Calculated properties

monoclinic ordered Mg0.25Cd0.25Zn0.5Te0.25Se0.75 (Cm, No. 8), applied [010]–[001] shear of +1.5% by PET-MAD-S 1.6+D3(BJ) (machine-learned potential) -> energy relative to the unstrained structure 0.379 meV atom⁻¹, shearing stress 0.329 GPa
RbCsMgBrCl3 (I4mm), +1% biaxial strain in the (001) plane by LAK -> energy relative to the unstrained structure 0.804 meV atom⁻¹, mean biaxial stress (tension positive) 0.483 GPa
rhombohedral GeBi2SeTe3 (R3m, No. 160), ε_biax = +3.6% in the (11-20) plane by BEEF-vdW -> energy relative to the unstrained structure 10.78 meV atom⁻¹, mean biaxial stress (tension positive) 1.296 GPa
tetragonal beryllium telluride (BeTe) (P4_2/mnm, No. 136), uniaxial strain ε = -1% along [110] by SevenNet-l3i5 (machine-learned potential) -> energy relative to the unstrained structure 0.229 meV atom⁻¹, σ_uniaxial (tensile > 0) -0.300 GPa